Relaxed structures from a DFT study of a neutral Se atom on Ge's site in H-covered Ge(111)

They can include metastable forms and reference structures, such as a clean host or a free molecule. Learned potentials proposed many of the starting structures, and made any amorphous part.

A slab (Ge107H18Se), relaxed in r2SCAN+rVV10 with the first 27 atoms held:
126
Lattice="12.0007 0 0 -6.0004 10.3929 0 0 0 32.5" pbc="T T F"
H 0 2.309 6
H 4 2.309 6
H 8.001 2.309 6
H -2 5.774 6
H 2 5.774 6
H 6 5.774 6
H -4 9.238 6
H 0 9.238 6
H 4 9.238 6
Ge 0 2.309 7.54
Ge 4 2.309 7.54
Ge 8.001 2.309 7.54
Ge -2 5.774 7.54
Ge 2 5.774 7.54
Ge 6 5.774 7.54
Ge -4 9.238 7.54
Ge 0 9.238 7.54
Ge 4 9.238 7.54
Ge 2 1.155 8.357
Ge 6 1.155 8.357
Ge 10.001 1.155 8.357
Ge 0 4.619 8.357
Ge 4 4.619 8.357
Ge 8.001 4.619 8.357
Ge -2 8.083 8.357
Ge 2 8.083 8.357
Ge 6 8.083 8.357
Ge 2.005 1.134 10.789
Ge 6.009 1.15 10.797
Ge 10.004 1.15 10.797
Ge -0.023 4.632 10.786
Ge 4.021 4.626 10.79
Ge 8.003 4.616 10.8
Ge -1.996 8.083 10.8
Ge 2.007 8.083 10.797
Ge 6.008 8.079 10.799
Ge 1.994 3.468 11.46
Ge 4.012 0 11.625
Ge 6.007 3.454 11.625
Ge 10.003 3.454 11.623
Ge -3.992 6.924 11.624
Ge 0.01 6.932 11.623
Ge 4.006 6.928 11.621
Ge -5.996 10.388 11.621
Ge 2.009 10.388 11.624
Ge -1.999 3.462 14.076
Se 2 3.465 14.064
Ge 6.026 3.459 14.079
Ge -3.986 6.921 14.075
Ge 0.003 6.93 14.076
Ge 4.028 6.931 14.072
Ge -1.982 10.373 14.079
Ge 2.013 10.386 14.076
Ge 6.012 10.369 14.072
Ge 8.015 2.299 14.902
Ge -1.987 5.767 14.905
Ge 6.019 5.764 14.904
Ge -3.983 9.227 14.904
Ge 0.016 9.231 14.901
Ge 4.013 9.232 14.903
Ge -0.101 2.228 14.96
Ge 4.142 2.228 14.975
Ge 2.021 5.903 14.959
Ge 0.014 2.294 17.388
Ge 4.036 2.289 17.396
Ge 8.02 2.296 17.355
Ge -1.984 5.765 17.357
Ge 2.021 5.77 17.387
Ge 6.023 5.765 17.356
Ge -3.981 9.223 17.356
Ge 0.022 9.228 17.355
Ge 4.017 9.229 17.355
Ge 2.024 1.135 18.182
Ge 6.036 1.134 18.203
Ge 10.012 1.137 18.196
Ge 0.015 4.611 18.182
Ge 4.03 4.609 18.182
Ge 8.022 4.604 18.177
Ge -1.976 8.073 18.177
Ge 2.022 8.082 18.197
Ge 6.018 8.073 18.177
Ge 2.025 1.138 20.632
Ge 10.014 1.135 20.649
Ge 0.022 4.607 20.632
Ge 4.028 4.606 20.632
Ge 8.025 4.605 20.628
Ge -1.975 8.07 20.628
Ge 2.024 8.082 20.649
Ge 6.024 8.07 20.628
Ge 6.041 1.131 20.653
Ge 2.027 3.449 21.442
Ge -3.975 6.914 21.444
Ge -1.976 3.449 21.452
Ge 6.029 3.447 21.45
Ge 0.026 6.916 21.452
Ge 4.026 6.915 21.451
Ge -5.975 10.377 21.451
Ge -1.971 10.377 21.45
Ge 2.029 10.376 21.502
Ge -1.973 3.449 23.894
Ge 2.029 3.448 23.884
Ge 6.032 3.448 23.892
Ge -3.971 6.912 23.887
Ge 0.027 6.913 23.894
Ge 4.031 6.912 23.893
Ge -5.971 10.375 23.893
Ge -1.97 10.375 23.892
Ge 2.032 10.375 23.943
Ge 0.032 2.293 24.67
Ge 4.03 2.293 24.669
Ge 8.032 2.301 24.693
Ge -1.971 5.757 24.676
Ge 2.031 5.755 24.67
Ge 6.032 5.756 24.674
Ge -3.969 9.22 24.674
Ge 0.023 9.216 24.693
Ge 4.041 9.215 24.695
H 0.038 2.295 26.213
H 4.028 2.294 26.211
H 8.029 2.336 26.235
H 2.032 5.749 26.213
H -1.977 5.76 26.218
H 6.04 5.757 26.216
H -3.966 9.212 26.216
H -0.008 9.2 26.235
H 4.075 9.195 26.237

A slab (Ge107H17Se), relaxed in r2SCAN+rVV10 with the first 27 atoms held:
125
Lattice="12.0007 0 0 -6.0004 10.3929 0 0 0 32.5" pbc="T T F"
H 0 2.309 6
H 4 2.309 6
H 8.001 2.309 6
H -2 5.774 6
H 2 5.774 6
H 6 5.774 6
H -4 9.238 6
H 0 9.238 6
H 4 9.238 6
Ge 0 2.309 7.54
Ge 4 2.309 7.54
Ge 8.001 2.309 7.54
Ge -2 5.774 7.54
Ge 2 5.774 7.54
Ge 6 5.774 7.54
Ge -4 9.238 7.54
Ge 0 9.238 7.54
Ge 4 9.238 7.54
Ge 2 1.155 8.357
Ge 6 1.155 8.357
Ge 10.001 1.155 8.357
Ge 0 4.619 8.357
Ge 4 4.619 8.357
Ge 8.001 4.619 8.357
Ge -2 8.083 8.357
Ge 2 8.083 8.357
Ge 6 8.083 8.357
Ge 2.002 1.155 10.795
Ge 6.002 1.156 10.793
Ge 10.002 1.154 10.796
Ge 0.001 4.619 10.796
Ge 4.001 4.619 10.795
Ge 8.001 4.618 10.793
Ge -2 8.083 10.795
Ge 2.001 8.083 10.796
Ge 6.001 8.082 10.795
Ge 4.004 0 11.61
Ge 8.002 -0.001 11.613
Ge -1.999 3.463 11.613
Ge 2.003 3.463 11.613
Ge 6.003 3.463 11.612
Ge -3.998 6.925 11.611
Ge 0.001 6.928 11.613
Ge 4.002 6.927 11.613
Ge -5.997 10.391 11.611
Ge 4.004 0.001 14.058
Ge -1.996 3.462 14.062
Ge 2.004 3.463 14.062
Ge 6.003 3.463 14.06
Ge 0.002 6.928 14.063
Ge 4.003 6.927 14.062
Ge 8.001 6.925 14.058
Ge -5.995 10.39 14.059
Ge 2.004 10.391 14.062
Ge 0.006 2.304 14.877
Ge 4.006 2.308 14.88
Ge 8.004 2.308 14.879
Ge -1.998 5.771 14.879
Ge 2.004 5.772 14.88
Ge 6.004 5.77 14.88
Ge -3.991 9.233 14.872
Ge 0.003 9.238 14.879
Ge 4.007 9.236 14.877
Ge 0.005 2.304 17.326
Ge 4.003 2.311 17.33
Ge 8.004 2.307 17.329
Ge -1.999 5.771 17.329
Ge 2.002 5.773 17.33
Ge 6 5.771 17.33
Ge -3.996 9.236 17.322
Ge 0.003 9.239 17.329
Ge 4.008 9.237 17.326
Ge 2.008 1.148 18.144
Ge 6.005 1.155 18.148
Ge 10.007 1.151 18.146
Ge 0.003 4.612 18.14
Ge 8.003 4.616 18.147
Ge -1.995 8.081 18.146
Ge 2.008 8.084 18.14
Ge 6.01 8.08 18.144
Ge 4.002 4.618 18.152
Ge 2.005 1.146 20.596
Ge 6.003 1.156 20.598
Ge 10.007 1.151 20.595
Ge -0.002 4.606 20.587
Ge 4.002 4.618 20.604
Ge 8.001 4.617 20.597
Ge -1.996 8.081 20.599
Ge 2.011 8.092 20.587
Ge 6.01 8.084 20.596
Ge 8.006 0.004 21.419
Ge 1.998 3.455 21.406
Ge 6.002 3.464 21.421
Ge 10 3.458 21.419
Ge -3.993 6.924 21.419
Ge 0.019 6.918 21.387
Ge 4.007 6.935 21.406
Ge -5.994 10.389 21.417
Ge -1.993 10.389 21.419
Ge 1.953 3.401 23.842
Ge -0.016 6.94 23.827
Ge 4.032 7.001 23.843
Ge 8.011 0.013 23.863
Ge 9.996 3.449 23.862
Ge 5.987 3.473 23.864
Ge -3.986 6.927 23.86
Ge -5.99 10.387 23.854
Ge -1.992 10.382 23.86
Ge 3.989 2.309 24.647
Ge 5.995 5.786 24.649
Ge -3.992 9.234 24.649
Ge -0.017 2.286 24.662
Ge 7.987 2.318 24.653
Ge -1.983 5.753 24.652
Se 2.002 5.773 24.708
Ge 0.027 9.236 24.654
Ge 4.012 9.265 24.662
H 0 2.295 26.203
H 3.979 2.306 26.189
H 7.998 2.313 26.195
H -1.959 5.775 26.193
H 5.993 5.798 26.191
H -3.991 9.233 26.192
H 0.019 9.205 26.195
H 4.011 9.246 26.203
